Simulation summary

At the RPBE level, a single oxygen vacancy near the interface between (100)-oriented orthorhombic Hf0.5Zr0.5O2 and the amorphous SiO2 beneath it (1.8 Å into the amorphous SiO2 from interface 1, total charge 0, reaction: Si-Si + a free H atom → Si• + H-Si, or a bridge of H) (remark: one path at one site in one model; an end point may not be fully relaxed; may include a change elsewhere in the stack; the path dips below its end; not checked against measurements) shows an energy of the final state relative to the neutral site alone and a free H atom of 0.09 eV.